Simulation summary

amorphous SiO2 with 4.1 Si-CH3 per nm², etch step (*O)3Si(CH3) + HF(g) + NH3(g) → (*O)2SiF(CH3) + *OH + NH3(g) (HF breaking the Si-O back bond, with NH3 as the proton's relay), at the Si that starts bonded to O at 1.62, O at 1.64, O at 1.67 and C at 1.85 Å, whose 1.62 Å bond breaks, 1.45 nm² cell by HSE06-D3(BJ)//r2SCAN+rVV10 with a CCSD(T) cluster correction (remark: r2SCAN+rVV10 missed its lab check on barriers; may include the release of crowding strain; one patch of a glass that a learned potential made; one site of one small amorphous model) -> activation barrier (from the adsorbed state) 0.69 eV, transition-state energy (relative to the separated reactants) -0.27 eV, reverse barrier (from the adsorbed products) 0.27 eV